First-principles data

compound	space group	case	method	remark	result
ZnHfN2	#156	-	r²SCAN+rVV10	-	mean atomic volume 12.0 Å³/atom
YB4	#127	substitutional Ga impurity at the B site (Ga_B) (site 1 of 3), 1-in-32 replacement	r²SCAN	-	density of states within about 0.4 eV of the Fermi energy 0.120 states/eV per atom
Hf2MnRh	#123	substitutional Cu impurity at the Mn site (Cu_Mn), 1-in-8 replacement	HSE06	-	substitutional energy -0.37 eV
LiCa3SbO6	R-3c	Zn substituting for Ca, 1 in 12	r²SCAN	-	lattice parameter a 9.390 Å; c-axis lattice parameter 10.85 Å; doped-site bond distance d_avg, averaged over the 6 nearest neighbours 2.375 Å; ΔV/V (per-atom volumes) 0.503 %
RuPt	#129	-	r²SCAN+D3(BJ)-ATM	-	density of states within about 0.2 eV of the Fermi energy 0.829 states/eV per atom; average band velocity magnitude at EF 5.510 10⁵ m/s
K2NiF4-type Ca2SiO4	I4/mmm	Sb substituting for Ca, 1 in 10	r²SCAN+rVV10	-	cell spin magnetic moment 1 Bohr magnetons; highest spin magnetic moment among all atomic sites 0.170 Bohr magnetons
V2Mo3	R-3m	-	OFR2	-	density of states within about 0.2 eV of the Fermi energy 0.615 states/eV per atom
UAs	Fm-3m	neutral U vacancy, 32-atom cell	r²SCAN	doubtful	cell spin magnetic moment 36.4 Bohr magnetons
Ti3Mo	#225	-	r²SCAN	doubtful	magnetic moment 0.65 μ_B/atom
In3Ga3N5As	#8	substitutional S impurity at the N site (S_N) (site 4 of 5), 1-in-15 replacement	r²SCAN+D4	-	density of states within about 0.4 eV of the Fermi energy 0.083 states/eV per atom
GaAlSb2	#31	(100) surface plane, 8.7 Å thin film	rev-vdW-DF2	-	valence band maximum below the vacuum level 5.07 eV
Zr3Ti3Ir2	#155	-	r²SCAN	doubtful: the cell and its end members may not have kept one structure	mixing enthalpy with respect to Pm-3n Ti3Ir and Pm-3n Zr3Ir 36.31 meV atom⁻¹
Pt2Pd4In	#12	(001) surface plane, 12.5 Å thin film	WC	doubtful: it includes the strain energy of another functional's geometry	E_surf 2.45 J/m²
Sc3Co2Ga	P4/mmm	Mn substituting for Co, 1 in 8	HSE12s	doubtful	cell spin magnetic moment 9.582 Bohr magnetons
LaFe2Si	#160	(11-20) surface plane, 5.9 Å thin film	PBEsol+DMFT	-	calculated band gap 0.00 eV
Bi2SSeI2	Pm	sheet, 3 layers	HSEsol	doubtful	valence band maximum below the vacuum level 6.34 eV
La2PdGa	#123	(110) surface plane, 12.9 Å thin film	TASK	-	work function Φ 2.06 eV
MgAu2F8	C2/m	-	r²SCAN+D3(BJ)	doubtful	effective mass of electrons 1.22 m0
SnGeC8	#8	-	rMS-RPBEl	doubtful: it includes the strain energy of another functional's geometry	formation enthalpy 0.94 eV/atom
CaPtSi	#14	(010) surface plane, 5.7 Å thin film	PBEsol	-	work function Φ 3.59 eV
In5AlAs3Sb3	#38	-	HSE06	-	density of states within about 0.4 eV of the Fermi energy 0.296 states/eV per atom
Ti3Si5C8	#8	substitutional P impurity at the Si site (P_Si) (site 5 of 5), 1-in-10 replacement	HSE06	doubtful: it includes the strain energy of another functional's geometry	substitutional energy 1.07 eV
beta-BeO	-	substitutional Si impurity at the Be site (Si_Be), 1-in-16 replacement	SOGGA11	-	strong-absorption onset (α = 10 μm⁻¹) 3.583 eV; spectral reflectance at 589 nm 8.950 %; RI at 589 nm 1.854; optical constant k at λ = 589 nm 0.000; RI at 193 nm 1.921; optical constant k at λ = 193 nm 0.061
IrRh2Al3	#123	neutral Ir vacancy (V_Ir), 24-atom supercell, elemental reference states	MS-B86bl	doubtful: it includes the strain energy of another functional's geometry	formation energy E_f 2.07 eV
Hf4C2AsS	#187	(11-20) surface plane, 6.7 Å thin film	BEEF-vdW	-	density of states within about 0.2 eV of the Fermi energy 0.387 states/eV per atom
YMnCo4	#216	substitutional Re impurity at the Mn site (Re_Mn), 1-in-4 replacement	r²SCAN	-	density of states within about 0.4 eV of the Fermi energy 0.855 states/eV per atom; spin polarization P close to the Fermi level -56.49 %; highest spin magnetic moment among all atomic sites 3.979 Bohr magnetons
Ca2YAu2AgIn3	Amm2	-	MACE-MPA-0 (machine-learned potential)	without LO-TO splitting	highest optical phonon frequency at Γ 161 cm-1
cubic perovskite SrFeO3	#221	substitutional Al impurity at the Fe site (Al_Fe), 1-in-8 replacement	r²SCAN	-	density of states within about 0.4 eV of the Fermi energy 0.135 states/eV per atom; cell spin magnetic moment 26.62 Bohr magnetons; highest spin magnetic moment among all atomic sites 3.317 Bohr magnetons
CaLaPt4In2	P-6m2	Ag substituting for Pt (next to 3 Ca, 3 In, 1 La and 4 Pt), 1 in 16	rev-vdW-DF2	doubtful: it includes the strain energy of another functional's geometry	substitutional energy 0.90 eV
Hf3S2SeTe3	P31m	sheet, 2 layers	sX-LDA	doubtful: this k-mesh is coarse for a metal	electron affinity 5.04 eV
Ca2In8Ga	Cmmm	Ge substituting for In (site 3 of 3), 1 in 24	r²SCAN	-	substitutional energy 0.49 eV
Zr7C3N4	#8	substitutional B impurity at the C site (B_C) (site 2 of 3), 1-in-9 replacement	r²SCAN+SOC	-	density of states within about 0.4 eV of the Fermi energy 0.227 states/eV per atom